Hf3Ta2Ge3 (space group P63/mcm) by r²SCAN => permittivity at 633 nm (ε1) 7.5, permittivity at 633 nm (ε2) 25